Simulation summary

1. Ba3RuO6 in P21/c: r2SCAN (remark: the magnetic order is undecided) maximum local magnetic moment 1.07 μ_B, magnetic polarization J 0.14 T, lowest energy among non-FM spin configurations, referenced to FM -2 meV per magnetic atom
2. VNbF₆ in No. 148: r2SCAN+rVV10 maximum local magnetic moment 2.10 μ_B, magnetic polarization J 0.44 T, lowest energy among non-FM spin configurations, referenced to FM 8 meV per magnetic atom
3. V₂In₂O₇ in No. 227: HSE06 maximum local magnetic moment 0.81 μ_B, magnetic polarization J 0.20 T, lowest energy among non-FM spin configurations, referenced to FM 2 meV per magnetic atom
4. Ga₃Co₄Ge in No. 146: r2SCAN maximum local magnetic moment 0.98 μ_B, magnetic polarization J 0.38 T, abs((N_↑ − N_↓)/(N_↑ + N_↓)) at EF 72 %, lowest energy among non-FM spin configurations, referenced to FM 21 meV per magnetic atom
5. Co₅Ti₃ in No. 65: r2SCAN maximum local magnetic moment 1.93 μ_B, magnetic polarization J 0.59 T, abs((N_↑ − N_↓)/(N_↑ + N_↓)) at EF 54 %, lowest energy among non-FM spin configurations, referenced to FM 38 meV per magnetic atom
6. MnZn₃S₄ in No. 156: r2SCAN maximum local magnetic moment 4.10 μ_B, magnetic polarization J 0.00 T, lowest energy among non-FM spin configurations, referenced to FM -135 meV per magnetic atom
7. Al₄Co₅Mn in No. 123: r2SCAN (remark: the magnetic order is undecided) maximum local magnetic moment 3.17 μ_B, magnetic polarization J 0.49 T, abs((N_↑ − N_↓)/(N_↑ + N_↓)) at EF 40 %, lowest energy among non-FM spin configurations, referenced to FM 0.0 meV per magnetic atom
8. Tl₃Sc₇ in No. 65: r2SCAN (remark: the magnetic order is undecided) maximum local magnetic moment 0.56 μ_B, magnetic polarization J 0.00 T, abs((N_↑ − N_↓)/(N_↑ + N_↓)) at EF 0.00 %, lowest energy among non-FM spin configurations, referenced to FM -10 meV per magnetic atom
9. Ni₄ZrAs₂ in No. 136: r2SCAN (remark: the magnetic order is undecided) maximum local magnetic moment 0.13 μ_B, magnetic polarization J 0.07 T, abs((N_↑ − N_↓)/(N_↑ + N_↓)) at EF 9 %, lowest energy among non-FM spin configurations, referenced to FM 1 meV per magnetic atom
10. FeMg₃O₄ in No. 221: r2SCAN+U maximum local magnetic moment 3.41 μ_B, magnetic polarization J 0.00 T, lowest energy among non-FM spin configurations, referenced to FM -87 meV per magnetic atom
11. Ti₃Ba₃O₈ in No. 123: r2SCAN (remark: the magnetic order is undecided) maximum local magnetic moment 0.34 μ_B
12. Mn₂LaGeN in No. 63: r2SCAN maximum local magnetic moment 3.10 μ_B, magnetic polarization J 0.00 T, lowest energy among non-FM spin configurations, referenced to FM -243 meV per magnetic atom
13. La2O in R-3m: r2SCAN maximum local magnetic moment 0.06 μ_B, magnetic polarization J 0.00 T, abs((N_↑ − N_↓)/(N_↑ + N_↓)) at EF 0.00 %
14. CrAuO₄ in No. 2: r2SCAN+U maximum local magnetic moment 0.90 μ_B, magnetic polarization J 0.00 T, lowest energy among non-FM spin configurations, referenced to FM -5 meV per magnetic atom
15. Sn₆Rh₄Mn in No. 121: r2SCAN (remark: the magnetic order is undecided) maximum local magnetic moment 4.57 μ_B, magnetic polarization J 0.00 T, abs((N_↑ − N_↓)/(N_↑ + N_↓)) at EF 0.00 %, lowest energy among non-FM spin configurations, referenced to FM -2.8 meV per magnetic atom
16. Fe in No. 225: r2SCAN maximum local magnetic moment 2.96 μ_B, magnetic polarization J 2.58 T, abs((N_↑ − N_↓)/(N_↑ + N_↓)) at EF 73 %, lowest energy among non-FM spin configurations, referenced to FM 35 meV per magnetic atom [experiment: Fe (Im-3m): saturation magnetisation 2.2 T (99% Fe); Fe (γ (fcc), Fm-3m): ordered moment 0.7 μB (for Fe, approximate, metastable γ-Fe at low temperature)]